Computed values

Sb-for-Ta substitution in amorphous TaB2, sample mean, one value per site | PBEsol on r2SCAN geometries (remark: not checked against measurements; a learned potential made the glass; some hops end in hardly any well; sites were chosen for an easy hop of the host's atom) | jump barrier into an adjacent tantalum vacancy 0.83 eV
Ge vacancy defect near the (001) Ge/HfO2 interface, 0.5 Å into the Ge from interface 1, the upper (001) face of Ge against HfO2, at a site bonded to 2 Ge + 2 O | TASK (remark: one site in one model; one charge is only metastable; includes a wider rearrangement of the stack; not converged with the cell's size; the same calculation in HSE06 missed its lab check) | -1/-2 trap level above the germanium valence band edge 1.67 eV | -1/-4 trap level above the germanium valence band edge 1.17 eV | -2/-3 trap level above the germanium valence band edge 0.81 eV | -3/-4 trap level above the germanium valence band edge 1.02 eV
carbon (C) (Fd-3m), Al-vacancy complex (Al_{C}–Vac_{C}), spin-polarized, total moment 2 μB at charge state -1 and 1 μB at charge state -2 | HISS (remark: such values missed their lab check) | FWHM at 0 K of the luminescence from electron capture by a centre of charge -1 0.34 eV | luminescence band width at 0 K for capture of a hole by the defect with charge -2 0.16 eV
amorphous In-Ga-Zn-O (In:Ga:Zn = 3:2:1), In atom (neighbours O at 2.04, 2.13, 2.22, 2.43 and 2.60 Å; H at 1.79 Å; nearest metal Ga at 3.14 Å; 1.79 Å from the defect) at interstitial H (charge -1; as H on metal; nearest metals In at 1.8 Å, Ga at 1.9 Å, Ga at 2.3 Å, In at 2.6 Å and Ga at 3.7 Å) | HSE06 on r2SCAN geometries (remark: such values missed their lab check, which had only other elements; a learned potential made the glass; usually not the lowest form at this charge; includes a lasting rearrangement of the glass) | C_Q (e²qQ/h) of ¹¹⁵In -383 MHz | EFG tensor asymmetry 0.51